Simulation summary

crystal	case	method	remark	result
a bilayer of ZrSSe (Se-Zr-S from the bottom) on ZrSe2 in AbC CaB stacking	sites lettered from the bottom, anions in capitals, strained to a common lattice	LDA	not checked against measurements; rough, as the gap is nearly or fully closed	energy relative to AbC AbC stacking 96.37 meV per unit cell; interlayer spacing between the facing atomic planes 3.452 Å; electrostatic potential step (vacuum above minus below) 96.5 mV
a bilayer of ZrSSe (S-Zr-Se from the bottom) on SnS2 in AbC CaB stacking	sites lettered from the bottom, anions in capitals, strained to a common lattice	rev-vdW-DF2	not checked against measurements; sensitive to the choice of valence shells	energy relative to AbC AbC stacking 80.48 meV per unit cell; interlayer spacing between the facing atomic planes 3.543 Å
parallel bilayer of MgBr2 with its upper layer shifted 5/6 of the cell's long diagonal from AbC CaB stacking	in-plane positions lettered from the bottom up, anions as capitals, AbC AbC corresponds to 1/3	r2SCAN+rVV10	not checked against measurements	energy relative to AbC AbC stacking 32.72 meV per unit cell; interlayer spacing between the facing atomic planes 3.642 Å
parallel bilayer of CdI2-type ZnCl2 midway between AbC AbC and AbC BcA stacking	sites labeled bottom to top, uppercase for anions and lowercase for cations	optB86b-vdW	not checked against measurements	energy relative to AbC AbC stacking 10.51 meV per unit cell; interlayer spacing between the facing atomic planes 3.159 Å